Computed values

crystal, case, method, remark, minimum Mo–N bond length [angstrom], longest Mo–N bond length [angstrom], vertical offset Δz from the highest non-H atom of the pre-adsorption surface [angstrom]
"SiO2(101) (α-cristobalite, OSiMe3: 2.4 nm⁻², OH: 2.4 nm⁻²)", "Mo atom (in a molecule with no bond to the surface; bonded to 4 N) of intact adsorbed Mo(NtBu)2(NMe2)2, at a coverage of 0.61/nm²", r2SCAN+rVV10, one of several forms of this termination, 1.76, 1.97, 1.8